Within DFT-r2SCAN, CuNiO2 (Pmmm) (+1% uniaxial strain along [010]) is found to have a longest Ni–neighbour distance in the first coordination sphere of 1.891 Å and a ⟨ε⊥⟩ of -0.223 %.

Co₂NiIn₃ (I4/mmm) (ordered I4/mmm structure with 56% unlike-atom pairs) was studied in PBEsol+SOC, where its net magnetization equals 0.22 μ_B/atom.

Within DFT-PBEsol, SrMg₂Hg₆ (Immm) (lattice fixed to that of SrMg₂Zn₆) is found to have a mean density of states in a window of roughly ±0.2 eV centred on EF of 0.362 states/eV per atom.

Within DFT-HSE06, PbCo2F6 (P-31m) (remark: doubtful: it includes the strain energy of another functional's geometry) is found to have a formation energy of -2.53 eV atom⁻¹.